DFT results

8-formula-unit anatase TiO2 cell containing 2 In_Ti and 2 Cl_O, lowest arrangement found, stress-free, space group Cm, the ideal anatase cell's axes a ≤ b by DFT-LDA (remark: not checked against measurements; the anatase cell is probably only metastable; includes local shifts around the defects) -> avg. Ti polar shift ∥ a 0.000 Å, mean Ti polar displacement ⟨ub⟩ 0.252 Å, mean polar off-centring of titanium along the c axis 0.018 Å, ionic polarisation using formal charges 27.3 μC/cm2
Al-doped rutile TiO2 with 1 Al replacing Ti and 1 interstitial H per 8 formula units, lowest arrangement found, (110) film clamped to the lattice of IrO2, space group P1, the ideal rutile cell's axes a ≤ b by r2SCAN+rVV10 (remark: not checked against measurements; undoped rutile TiO2 comes out much too soft; includes local shifts around the defects) -> avg. Ti polar shift ∥ a 0.013 Å, mean Ti polar displacement ⟨ub⟩ 0.021 Å, mean polar off-centring of titanium along the c axis 0.188 Å
perovskite SrTiO3 with 1 La for Sr and 1 Li for Sr in 4 formula units, lowest arrangement found, stress-free, space group Cm, pseudocubic axes a ≤ b ≤ c by r2SCAN+rVV10 (remark: not checked against measurements; omits the quantum motion that keeps real SrTiO3 non-polar; includes local shifts around the defects) -> avg. Ti polar shift ∥ a 0.000 Å, mean Ti polar displacement ⟨ub⟩ 0.115 Å, mean polar off-centring of titanium along the c axis 0.128 Å
perovskite SrTiO3 with 1 Y for Ti and 1 Nb for Ti in 4 formula units, lowest arrangement found, stress-free, space group P1, pseudocubic axes a ≤ b ≤ c by DFT-LDA (remark: not checked against measurements; omits the quantum motion that keeps real SrTiO3 non-polar; includes local shifts around the defects) -> avg. Ti polar shift ∥ a 0.111 Å, mean Ti polar displacement ⟨ub⟩ 0.125 Å, mean polar off-centring of titanium along the c axis 0.063 Å
a (001) superlattice of rutile TiO2 and ZrO2, 1 and 1 cation planes in turn, stress-free, space group Cmc21, the ideal rutile cell's axes a ≤ b by DFT-LDA (remark: not checked against measurements; undoped rutile TiO2 comes out much too soft) -> avg. Ti polar shift ∥ a 0.000 Å, mean Ti polar displacement ⟨ub⟩ 0.000 Å, mean polar off-centring of titanium along the c axis 0.212 Å
Sn-substituted perovskite SrTiO3 (4 Sn on Ti sites per 8 formula units), one quasi-random cell, stress-free, space group Cc, pseudocubic axes a ≤ b ≤ c by DFT (PBEsol) (remark: not checked against measurements; its symmetry isn't settled; omits the quantum motion that keeps real SrTiO3 non-polar; includes local shifts around the defects) -> avg. Ti polar shift ∥ a 0.031 Å, mean Ti polar displacement ⟨ub⟩ 0.058 Å, mean polar off-centring of titanium along the c axis 0.058 Å
perovskite-phase BaTiO3 with 2 aluminum substituted for titanium and 1 oxygen vacancy for every 8 formula units, lowest arrangement found, stress-free, space group P4mm, pseudocubic axes a ≤ b ≤ c by DFT-LDA (remark: not checked against measurements; includes local shifts around the defects) -> avg. Ti polar shift ∥ a 0.000 Å, mean Ti polar displacement ⟨ub⟩ 0.000 Å, mean polar off-centring of titanium along the c axis 0.112 Å
rutile-structured TiO2 with 2 aluminum substituted for titanium and 1 missing oxygen atom per 8 formula units, lowest arrangement found, (001) film at -1% biaxial strain, space group Cm, the ideal rutile cell's axes a ≤ b by r2SCAN+rVV10 (remark: not checked against measurements; undoped rutile TiO2 comes out much too soft; includes local shifts around the defects) -> avg. Ti polar shift ∥ a 0.033 Å, mean Ti polar displacement ⟨ub⟩ 0.033 Å, mean polar off-centring of titanium along the c axis 0.044 Å, ionic polarisation using formal charges 11.5 μC/cm2
Ruddlesden-Popper Sr2TiO4 with 2 Sr replaced by Ca per 4 formula units, lowest arrangement found, stress-free, space group Cm, the ideal Ruddlesden-Popper cell's axes a ≤ b by r2SCAN+rVV10 (remark: not checked against measurements; its symmetry isn't settled; includes local shifts around the defects) -> avg. Ti polar shift ∥ a 0.000 Å, mean Ti polar displacement ⟨ub⟩ 0.002 Å, mean polar off-centring of titanium along the c axis 0.010 Å, ionic polarisation using formal charges 0.4 μC/cm2
perovskite polymorph of BaTiO3, (111) film at 0% biaxial strain, space group Cm, pseudocubic axes a ≤ b ≤ c by DFT (PBEsol) (remark: not checked against measurements; functionals give different space groups) -> avg. Ti polar shift ∥ a 0.091 Å, mean Ti polar displacement ⟨ub⟩ 0.106 Å, mean polar off-centring of titanium along the c axis 0.106 Å
perovskite SrTiO3:Ga,F (1 Ga_Ti + 1 F_O per 4 f.u.), lowest arrangement found, stress-free, space group Pm, pseudocubic axes a ≤ b ≤ c by DFT-LDA (remark: not checked against measurements; omits the quantum motion that keeps real SrTiO3 non-polar; includes local shifts around the defects) -> avg. Ti polar shift ∥ a 0.011 Å, mean Ti polar displacement ⟨ub⟩ 0.000 Å, mean polar off-centring of titanium along the c axis 0.082 Å
SrTiO3 perovskite with 2 H_i and 1 V_Sr per 8 f.u., lowest arrangement found, stress-free, space group Pm, pseudocubic axes a ≤ b ≤ c by r2SCAN+rVV10 (remark: not checked against measurements; omits the quantum motion that keeps real SrTiO3 non-polar; includes local shifts around the defects) -> avg. Ti polar shift ∥ a 0.056 Å, mean Ti polar displacement ⟨ub⟩ 0.000 Å, mean polar off-centring of titanium along the c axis 0.131 Å
anatase TiO2 with 1 Zr for Ti in 8 formula units, (001) film at +2% biaxial strain, space group P2, the ideal anatase cell's axes a ≤ b by DFT-LDA (remark: not checked against measurements; includes local shifts around the defects) -> avg. Ti polar shift ∥ a 0.008 Å, mean Ti polar displacement ⟨ub⟩ 0.008 Å, mean polar off-centring of titanium along the c axis 0.000 Å
perovskite BaTiO3:Al,F (1 Al_Ti + 1 F_O per 8 f.u.), lowest arrangement found, stress-free, space group Cm, pseudocubic axes a ≤ b ≤ c by DFT (PBEsol) (remark: not checked against measurements; includes local shifts around the defects) -> avg. Ti polar shift ∥ a 0.037 Å, mean Ti polar displacement ⟨ub⟩ 0.037 Å, mean polar off-centring of titanium along the c axis 0.158 Å
rutile-structured TiO2 with 2 aluminum substituted for titanium and 1 missing oxygen atom per 16 formula units, lowest arrangement found, (001) film at 0% biaxial strain, space group Fmm2, the ideal rutile cell's axes a ≤ b by r2SCAN+rVV10 (remark: not checked against measurements; functionals disagree on whether it's polar; undoped rutile TiO2 comes out much too soft; includes local shifts around the defects) -> avg. Ti polar shift ∥ a 0.033 Å, mean Ti polar displacement ⟨ub⟩ 0.033 Å, mean polar off-centring of titanium along the c axis 0.000 Å
anatase TiO2 with 1 Mg for Ti and 2 Ta for Ti in 8 formula units, lowest arrangement found, stress-free, space group Cm, the ideal anatase cell's axes a ≤ b by DFT (PBEsol) (remark: not checked against measurements; includes local shifts around the defects) -> avg. Ti polar shift ∥ a 0.000 Å, mean Ti polar displacement ⟨ub⟩ 0.013 Å, mean polar off-centring of titanium along the c axis 0.028 Å
Al-doped rutile TiO2 with 1 Al replacing Ti and 1 interstitial H per 8 formula units, lowest arrangement found, (101) film clamped to the lattice of SnO2, space group P1, the ideal rutile cell's axes by r2SCAN+rVV10 (remark: not checked against measurements; for one orientation of the dopants; undoped rutile TiO2 comes out much too soft; includes local shifts around the defects) -> avg. Ti polar shift ∥ a 0.004 Å, mean Ti polar displacement ⟨ub⟩ 0.116 Å, mean polar off-centring of titanium along the c axis 0.051 Å
Cd-substituted perovskite SrTiO3 (1 Cd on Sr sites per 8 formula units), stress-free, space group C2, pseudocubic axes a ≤ b ≤ c by r2SCAN+rVV10 (remark: not checked against measurements; functionals disagree on whether it's polar; omits the quantum motion that keeps real SrTiO3 non-polar; includes local shifts around the defects) -> avg. Ti polar shift ∥ a 0.046 Å, mean Ti polar displacement ⟨ub⟩ 0.046 Å, mean polar off-centring of titanium along the c axis 0.000 Å
perovskite CaTiO3, (111) film clamped to the lattice of SrRuO3, space group Pc, pseudocubic axes a ≤ b ≤ c by DFT (PBEsol) (remark: not checked against measurements) -> avg. Ti polar shift ∥ a 0.049 Å, mean Ti polar displacement ⟨ub⟩ 0.049 Å, mean polar off-centring of titanium along the c axis 0.099 Å
Be-doped rutile TiO2 with 1 Be replacing Ti and 2 interstitial H per 16 formula units, lowest arrangement found, stress-free, space group P1, the ideal rutile cell's axes a ≤ b by r2SCAN+rVV10 (remark: not checked against measurements; the rutile cell is partly reconstructed; the rutile cell can't hold a distortion that may lower it; undoped rutile TiO2 comes out much too soft; includes local shifts around the defects) -> avg. Ti polar shift ∥ a 0.001 Å, mean Ti polar displacement ⟨ub⟩ 0.019 Å, mean polar off-centring of titanium along the c axis 0.032 Å
Mg-doped, O-deficient anatase TiO2 (2 Mg_Ti + 2 V_O in 8 f.u.), lowest arrangement found, stress-free, space group P21, the ideal anatase cell's axes a ≤ b by r2SCAN+rVV10 (remark: not checked against measurements; the anatase cell is probably only metastable; the anatase cell is partly reconstructed; includes local shifts around the defects) -> avg. Ti polar shift ∥ a 0.000 Å, mean Ti polar displacement ⟨ub⟩ 0.000 Å, mean polar off-centring of titanium along the c axis 0.007 Å, ionic polarisation using formal charges 11.5 μC/cm2
rutile TiO2 with 1 La for Ti and 1 Ta for Ti in 8 formula units, lowest arrangement found, stress-free, space group P1, the ideal rutile cell's axes a ≤ b by r2SCAN+rVV10 (remark: not checked against measurements; the rutile cell is partly reconstructed; undoped rutile TiO2 comes out much too soft; includes local shifts around the defects) -> avg. Ti polar shift ∥ a 0.090 Å, mean Ti polar displacement ⟨ub⟩ 0.095 Å, mean polar off-centring of titanium along the c axis 0.045 Å
Sc-doped rutile TiO2 with 2 Sc replacing Ti and 2 interstitial Li per 8 formula units, lowest arrangement found, stress-free, space group C2, the ideal rutile cell's axes a ≤ b by DFT-LDA (remark: not checked against measurements; undoped rutile TiO2 comes out much too soft; includes local shifts around the defects) -> avg. Ti polar shift ∥ a 0.000 Å, mean Ti polar displacement ⟨ub⟩ 0.000 Å, mean polar off-centring of titanium along the c axis 0.037 Å
rutile (001) TiO2/HfO2 SL, 3 and 3 cation planes in turn, stress-free, space group Pm, the ideal rutile cell's axes a ≤ b by DFT (PBEsol) (remark: not checked against measurements; functionals give different space groups; undoped rutile TiO2 comes out much too soft) -> avg. Ti polar shift ∥ a 0.017 Å, mean Ti polar displacement ⟨ub⟩ 0.115 Å, mean polar off-centring of titanium along the c axis 0.000 Å